First-principles data

When Ga2 N4 Sr3 (No. 52) is calculated with AMSET (on r2SCAN's bands), the electron mobility in the photodiode is 69.6 cm²/(V s) and the μp in the photodiode is 1.4 cm²/(V s).